DFT results

crystal	space group	system	method	remark	result
the gas-phase dissociative ionization e⁻ + RuCl3 → RuCl2⁺ + Cl + 2 e⁻	-	-	B2GP-PLYP-D3(BJ)//ωB97X-D3(BJ)	not checked against measurements	thermochemical threshold at 0 K 12.06 eV
sinoite (disilicon dinitride oxide)	-	fluorine–vacancy complex (F_O–V_Si), lowest-energy structure taken separately for each charge	r2SCAN	the supercell may bias an open shell's anisotropy; not checked against measurements	lowest principal value of the elastic dipole tensor for q = -2, E_F = E_VBM (positive = expansive) 2.7 eV; second-largest principal value of the elastic dipole tensor P_ij at q = -2 with the Fermi level at the valence band edge (positive sign for expansion) 8.4 eV; largest principal value of the elastic dipole tensor in charge state -2 with the Fermi level at the VBM (positive for lattice expansion) 11.7 eV
the asymmetric 70° grain boundary (1 -1 0)/(5 -1 -12) in C11b WSi2	-	-	PBEsol+SOC + Landauer transport	the same calculation in r2SCAN missed its lab check on pure metals' clean boundaries; sensitive to the cell, as the crystal has few channels	ASR (area-specific resistance) 12.5 fΩ m²; electron reflection coefficient R (mean), (1 -1 0) side incidence 61.5 %; electron reflection coefficient R (mean), (5 -1 -12) side incidence 68.5 %; area-normalized Landauer conductance 0.05178 ×10¹⁵ S/m²
gas-phase dissociation Ru(NMe2) → Ru + NMe2	-	-	CCSD(T)//ωB97X-D3(BJ)	not checked against measurements; an atom's spin-orbit lowering may be too small	bond dissociation energy (BDE) at 0 K 2.30 eV
ceria (CeO2)	Fm-3m	interstitial Ti	HSE06	this charge state isn't settled	nearest-neighbour distance d_NN of Ti (neighbour: O), charge +5 1.82 Å; nearest-neighbour distance d_NN of Ti (neighbour: O), charge +4 1.85 Å; nearest-neighbour distance d_NN of Ti (neighbour: O), charge +2 2.23 Å
amorphous MoO3 with 4.1 × 10¹⁴ OH/cm² (model of Mo native oxide)	-	reaction O-H* + MoCl5 → O-MoCl4* + HCl at a full inhibitor layer of 3-hexyne (bound by hexyne + H* → C6H11*; 2.7 per nm²), less one molecule per cell,, supercell area of 1.46 nm²	r2SCAN+rVV10	not checked against measurements; one patch of a glass that a learned potential made	reaction energy between isolated reactants and isolated products -0.12 eV
amorphous In-Ga-Zn oxide (In:Ga:Zn = 5:1:3)	-	O atom (bonded to 3 In and 1 Zn; 3.32 Å from the defect) at interstitial H (charge +1; as a hydroxyl; nearest metals Zn at 2.2 Å, Ga at 2.5 Å, In at 2.7 Å, In at 2.7 Å and In at 2.7 Å)	HSE06 on r2SCAN geometries	such values missed their lab check; a learned potential made the glass; the structure isn't a minimum in HSE06	¹⁷O C_Q 1.98 MHz
Sn(NMe2)4 adsorbed on bare C54-TiSi2(001)	-	molecular adsorbate, areal density 0.64 nm⁻²	r2SCAN+rVV10	partly dissociated, with a bond stretched by over 18%; the thin slab distorts; the surface is metastable, as it has a lower form; at best metastable, as a reacted form is lower in r2SCAN+rVV10	shortest bond from adsorbate Sn to surface Si 2.79 Å; shortest bond from adsorbate N to surface Ti 2.06 Å; largest change in Sn-N bond length on adsorption 0.472 Å; largest change in C-N bond length on adsorption 0.016 Å; largest change in C-H bond length on adsorption 0.011 Å